Simulation summary

- TaNi₂Te₃(101̄) surface in P2₁/m, No. 11, outermost layer 2 Te, subsurface Te: r2SCAN+rVV10 electron work function 4.68 eV